DFT (r2SCAN) run on CdAl₄As₄S (P1) finished: net magnetic moment μ = 0.00 μB per atom
r2SCAN, static, by perturbation theory run on Sr₃TiNb₄O₁₅ (Pc) finished: static second-harmonic d coefficient for like polarizations in the most favorable direction = 16.71 pm/V, static Kurtz–Perry coefficient dKP = 10.26 pm/V
r2SCAN+rVV10 run on Ta2Mo2O11 (R-3m) finished: D_calc = 5.30 g/cc, energy relative to competing phases = 16 meV per atom, cohesion energy = 6.56 eV atom⁻¹
r2SCAN+U run on CaNiSi₂O₆ clinopyroxene finished: lowest zone-center optical phonon frequency = 112 cm-1